- Ag5Au3Si2 [P4/mmm]: r2SCAN ΔHf 0.12 eV/atom
- Fe3In [Pm-3m]: r2SCAN calculated density 8.43 g/cc, formation energy ΔEcp relative to the most competing phases 143 meV atom⁻¹, E_coh per atom 3.96 eV/atom, electronic density of states at the Fermi level N(EF) 0.55 per eV per atom